Task: estimate the r²SCAN result for a Zn atom (bonded to 4 O; 3.58 Å from the defect) (the lower in shift of 2 such) at interstitial H (charge -1; as H on metal; nearest metals Ga at 1.7 Å, In at 2.0 Å, In at 2.4 Å, In at 3.2 Å and Ga at 3.4 Å) in a-InGaZnO4 (low density, 4.75 g/cc) (remark: not checked against measurements; a learned potential made the glass; usually not the lowest form at this charge; without the cell's charged background, about 0.2 eV higher per unit of positive charge; with the core hole its sign may differ).
Answer: initial-state Zn 1s binding-energy shift (relative to its element's mean in the defect-free film) -0.06 eV and initial-state Zn 1s binding-energy shift (relative to the same atom without the defect) -0.20 eV